Calculations on Fm-3m Cs2ZrCl6(100) on Pnma Ba3GeO(010) with r2SCAN+rVV10 yield a work of separation (WoS) of 0.620 J/m2, a closest atomic contact across the interface of 2.80 angstrom and an interface dipole (ID) of 0.244 eV.

With r2SCAN+rVV10 with HSE06 band edges, we obtain for a film of Pd (111) [Fm-3m] on InGaO3 (0001) [P6_3/mmc] (remark: this method failed a lab check: a barrier's change between two metals on one substrate) a Schottky barrier height for electrons of 0.219 eV and a Schottky barrier height for holes of 3.08 eV.

Calculations on Cu3VS4 (110) [P-43m] with a TlF (100) [Pbcm] overlayer with r2SCAN+rVV10 yield a work of separation (WoS) of 0.519 J/m2, a closest atomic contact across the interface of 1.91 angstrom and an interface dipole (ID) of -0.918 eV.

With r2SCAN+rVV10, we obtain for MnAs (10-10) [P6_3/mmc] with a NbB (111) [Cmcm] overlayer a work of separation (WoS) of 2.54 J/m2, a closest atomic contact across the interface of 2.08 angstrom and a work function difference (NbB minus MnAs) of -0.606 eV.

With r2SCAN+rVV10, we obtain for Ba(110) on Ta2C(0001) (anti-CdI2 structure) an interfacial cleavage energy of 1.95 J/m2, a metal–substrate work of adhesion Wa (not exceeding 2σ_metal) of 0.798 J/m2, an equilibrium wetting angle θeq of 0 deg and an interlayer distance at the interface of 3.08 angstrom.

With r2SCAN+rVV10 with HSE06 band edges, we obtain for an YVO4 (110) [I4_1/amd]/Y6WO12 (01-12) [R-3] junction a VBM of YVO4 relative to Y6WO12 of -0.899 eV and a CBM of YVO4 relative to Y6WO12 of -0.862 eV.

Calculations on TiO2 (101) [P4_2/mnm] with a BaMoO4 (101) [I4_1/a] overlayer with r2SCAN+rVV10 yield a work of separation (WoS) of 0.856 J/m2, a closest atomic contact across the interface of 1.95 angstrom and an interface dipole (ID) of -2.34 eV.

With DFT-r2SCAN, we obtain for Hf/InP (001) an areal energy density of the interface of -1.25 J/m2.

Calculations on Fm-3m ScN(100) on P63/mmc MoSe2(0001) with r2SCAN+rVV10 with HSE06 band edges yield a VBM of ScN relative to MoSe2 of 0.535 eV and a CBM of ScN relative to MoSe2 of 0.0565 eV.

Calculations on BaTiO3 (100) [P4mm] with an AgCuS (010) [Cmcm] overlayer with r2SCAN+rVV10 yield a work of separation (WoS) of 0.501 J/m2, a closest atomic contact across the interface of 2.57 angstrom and an interface dipole (ID) of -0.722 eV.

With r2SCAN+rVV10 with HSE06 band edges, we obtain for P213 ZrOS(110) on I-42d CuGaS2(101) a VBM of ZrOS relative to CuGaS2 of -1.25 eV and a CBM of ZrOS relative to CuGaS2 of 0.0476 eV.

Calculations on TeO3 (01-12) [R-3c] with a Zr3GeO8 (001) [I-42m] overlayer with r2SCAN+rVV10 yield a work of separation (WoS) of 2.47 J/m2, a closest atomic contact across the interface of 1.92 angstrom and an interface dipole (ID) of -1.56 eV.

Calculations on NaRhO2 (10-14) [R-3m] with a Cs2HgO2 (001) [I4/mmm] overlayer with r2SCAN+rVV10 yield a work of separation (WoS) of 0.452 J/m2, a closest atomic contact across the interface of 2.30 angstrom and an interface dipole (ID) of -2.73 eV.

Calculations on CHf4N2 (C2/m) with r2SCAN+rVV10 yield an interfacial adhesion work W_adh with α-alumina (0001) (DFT, r²SCAN+rVV10) of 1.66 J/m2, a γ_int with sapphire(0001) (r²SCAN+rVV10) of 2.50 J/m2 and a r2SCAN+rVV10 adhesion-to-cohesion ratio on (0001) sapphire of 0.41.

Calculations on BaGeO3 (001) [P2_12_12_1] with an Ag (100) [Fm-3m] overlayer with r2SCAN+rVV10 (remark: this method failed a lab check: work of separation) yield a work of separation (WoS) of 0.630 J/m2.

Calculations on GaAs/GaAs0.5625Sb0.4375 on GaAs(001) with HSE06 + spin-orbit coupling yield a CBM of GaAs0.5625Sb0.4375 relative to GaAs of 0.151 eV, a VBM of GaAs relative to GaAs0.5625Sb0.4375 of -0.589 eV, a calculated bandgap of GaAs of 1.30 eV and a calculated bandgap of GaAs0.5625Sb0.4375 of 0.866 eV.

With a dielectric-dependent hybrid + spin-orbit coupling, we obtain for the β-Al0.5In0.25Ga1.25O3/β-AlxIn1−xGaO3 (x = 0.75) heterojunction grown on β-Al0.5In0.25Ga1.25O3(−201) a CBM of β-Al0.75In0.25GaO3 relative to β-Al0.5In0.25Ga1.25O3 of 0.235 eV, a calculated bandgap of β-Al0.5In0.25Ga1.25O3 of 5.13 eV and a calculated bandgap of β-Al0.75In0.25GaO3 of 5.46 eV.

With DFT-r2SCAN, we obtain for CGaNb2 MAX phase an E_f of -0.61 eV/atom.

Calculations on IrRh3 (I4/mmm) (partner: sapphire(0001), face: (0 0 1)) with DFT-r2SCAN yield a Wad on α-Al2O3(0001) (r2SCAN) of 1.23 J/m2 and a wetting ratio on sapphire(0001) (r2SCAN) of 0.22.

With r2SCAN+rVV10, we obtain for Ta2Ni (101) [I4/mcm] with a Cr (110) [Im-3m] overlayer a work of separation (WoS) of 4.95 J/m2, a closest atomic contact across the interface of 2.51 angstrom and a work function difference (Cr minus Ta2Ni) of 0.545 eV.

With a dielectric-dependent hybrid + spin-orbit coupling, we obtain for Sr0.5Pb0.5HfO3/SrHfO3 on Sr0.5Pb0.5HfO3(001) a VBM of Sr0.5Pb0.5HfO3 relative to SrHfO3 of 1.21 eV, a calculated bandgap of Sr0.5Pb0.5HfO3 of 4.27 eV and a calculated bandgap of SrHfO3 of 6.44 eV.

With r2SCAN+rVV10, we obtain for Fm-3m Al(100) on P63mc InN(10-10) a closest atomic contact across the interface of 1.87 angstrom and an interface dipole (ID) of -0.0417 eV.

Calculations on GaPb on an a-Al2O3 substrate with DFT-r2SCAN (remark: a learned potential made the glass; this method failed a lab check: effective work function on HfO₂) yield a WF_eff of 4.12 eV.

With r2SCAN+rVV10 with HSE06 band edges, we obtain for a film of TaB2 (0001) [P6/mmm] on AlGa3N4 (010) [Cm] [wurtzite (11-20)] (remark: this method failed a lab check: a barrier's change between two metals on one substrate) a Schottky barrier height for electrons of 0.895 eV and a Schottky barrier height for holes of 2.84 eV.